Computed values

[DFT-PBEsol] Y4H11F (space group Cm): incompressibility = 90 GPa
[r2SCAN+D3(BJ)] TiHfZrTaSe8 (space group Cm), at 2 GPa: length of lattice vector a = 13.52 Å, b-axis lattice constant = 3.600 Å, c = 12.51 Å, density = 6.972 g/cc, mean NN distance = 2.581 Å, shortest center-to-vertex distance in the Hf coordination polyhedron = 2.599 Å
[r2SCAN+SOC] cubic VCo (space group No. 221): density of states N(E) averaged over approximately E_F ± 0.2 eV = 0.531 states/eV per atom, maximum site-projected spin moment = 1.473 μB, maximum absolute local orbital moment = 0.039 μB
[HSEsol] cubic Sc2Ni2O7 (space group No. 227) (remark: doubtful: the k-points may have missed a band edge, or a crossing of bands): calculated VBM–CBM gap = 1.80 eV